Computed values

1. monoclinic CuTl2AsO4 in P2_1: DFT (r2SCAN) calculated energy gap of the non-polar reference 1.27 eV